## Zn2SnO4 (P4122) with Mo on 3.12% of the Zn sites (7.7×10²⁰ cm⁻³), periodic array of neutral dopants, site beside 6 O, at the undoped r2SCAN lattice
DFT-r2SCAN results
remark: not checked against measurements
change from spin-orbit coupling in the Fermi level's depth in the band (undoped host with as many electrons in rigid bands): 0.000 eV

## Ge (Fd-3m) with V on 1.56% of the Ge sites (6.8×10²⁰ cm⁻³), periodic array of neutral dopants, at the undoped r2SCAN lattice, conduction band edge taken at L
DFT-r2SCAN results
remark: not checked against measurements
change from spin-orbit coupling in the Fermi level's depth in the band (undoped host with as many holes in rigid bands): 0.091 eV

## InAlP₂ in space group P-4m2 doped to 6.8×10²⁰ cm⁻³ with C on the P sublattice (3.12% of sites), chemically ordered alloy, periodic neutral impurities, r2SCAN lattice of the undoped host
DFT-r2SCAN results
remark: not checked against measurements
change from spin-orbit coupling in the Fermi level's depth in the band (undoped host with as many holes in rigid bands): 0.025 eV